Simulation summary

Calculations on monoclinic CsMgInBr₂Cl₄ in C2, monoclinic with TM yield a computed band gap Eg of 3.72 eV.